Computed values

Within r²SCAN+rVV10, Mg₂Zr₃N₅ [I4/mmm] is found to have a contrast of the reflectance between polarisations at 1064 nm of 68 points.
Ca₂ZrN₂ [R3̄m] was studied in r²SCAN+rVV10, where its contrast of the reflectance between polarisations at 1064 nm equals 55 points.
K₃C₄S [P3m1] was studied in r²SCAN+rVV10, where its contrast of the reflectance between polarisations at 1064 nm equals 47 points.
AgCuZnAlSe₄ [I4̄] was studied in r²SCAN+rVV10, where its contrast of the reflectance between polarisations at 1064 nm equals 9 points.